Simulation summary

YLaMg (I4mm), strained +3.38% in shear between [110] and [001] / HSE12 / calculated E_gap 0.0 eV